Compound  Theory  Remark  Density [g/cc]  Young's modulus [GPa]  avg. CN of cations  Bond length (mean) [Å]  Formation energy E_f [eV atom⁻¹]
amorphous Al59Nb41 oxide  r2SCAN+rVV10  a learned potential made the glass  4.023  116.049  5.059  1.884  -3.037